Formula	Symmetry	System	Theory	Remark	Result
Ag2 Mn1 O4 Zn1	P2/m, monoclinic	-	HSE06	-	electronic permittivity 6.68; refractive index 2.58; birefringence 0.220; reflectance below the gap 0.195; electronic polarisability 15.0 Å³ per formula unit
Ag3 S2 Sb1 Se2	C2, monoclinic	-	r²SCAN and r²SCAN+rVV10	-	highest polar longitudinal frequency 354 cm-1
calcium orthovanadate	R-3m, rhombohedral	conduction-band electrons	r²SCAN + spin-orbit coupling	-	Seebeck coefficient at 300 K (doping 1e+18 per cm³) -695 μV/K; Seebeck coefficient at 300 K (doping 1e+19 per cm³) -497 μV/K; Seebeck coefficient at 300 K (doping 1e+20 per cm³) -301 μV/K; Seebeck coefficient at 300 K (doping 1e+21 per cm³) -122 μV/K
Ag1 Al1 Sn1 Te4	I-4, tetragonal	-	r²SCAN and r²SCAN+rVV10	-	electronic permittivity 9.63; ionic permittivity 2.31; refractive index 3.10; birefringence 0.036; reflectance below the gap 0.263; electronic polarisability 40.9 Å³ per formula unit
ZnPtTeO6	P-31c	-	r2SCAN	-	vibrational free energy (50 K) 73 meV/atom; vibrational free energy (100 K) 72 meV/atom; vibrational free energy (200 K) 63 meV/atom; vibrational free energy (298 K) 49 meV/atom; vibrational free energy (600 K) -32 meV/atom; vibrational free energy (1000 K) -192 meV/atom
Nb(S2)(P2S6)	Cmce	-	r²SCAN+rVV10	-	mean phonon frequency (Nb) 231 cm-1; mean phonon frequency (P) 402 cm-1; mean phonon frequency (S) 260 cm-1
brownmillerite Sr2In2O5	Ima2	-	r2SCAN	-	powder d 1.51 pm/V; largest d with pump and harmonic polarised alike 2.52 pm/V; Miller ratio 0.065 pm/V
Al1 S3 Si1	P-31m, trigonal	600 K	r²SCAN+rVV10	-	frequency below which heat is carried (50%) 82 cm-1; frequency below which heat is carried (90%) 165 cm-1
Ag2 Au1 F6 Ga1	C2/m, monoclinic	-	r2SCAN	-	strongest infrared line 492 cm-1; strongest infrared line's intensity 571 km/mol; total infrared intensity 2016 km/mol; highest polar longitudinal frequency 566 cm-1
Sr2NdTaO6	P21/c	-	HSE06	-	electronic permittivity 3.89; refractive index 1.97; birefringence 0.013; reflectance below the gap 0.107; electronic polarisability 17.3 Å³ per formula unit
As2 Ca1 Mg1 Sr1	Cmc2<sub>1</sub>, orthorhombic	positive charge carriers (holes)	r²SCAN + spin-orbit coupling	-	Seebeck coefficient at 300 K (doping 1e+18 per cm³) 408 μV/K; Seebeck coefficient at 300 K (doping 1e+19 per cm³) 218 μV/K; Seebeck coefficient at 300 K (doping 1e+20 per cm³) 77 μV/K; Seebeck coefficient at 300 K (doping 1e+21 per cm³) 33 μV/K
wurtzite indium(III) antimonide	-	-	r²SCAN+rVV10	may be too low, without LO-TO splitting	highest phonon frequency 183 cm-1